Calculated properties

Compound	Space group	Case	Functional	Magnetic-ion share of the DMFT DOS at the gap edge where that share is smaller (0 if gapless or if a wide band sets the gap) [%]
InNb2O6	C2/m	-	r2SCAN+DMFT at 600 K	0.00
orthorhombic MnFe11B6	Fmm2	double counting: fixed, bands: pbesol, kelvin: 600	PBEsol+DMFT at 600 K with a fixed double counting	0.00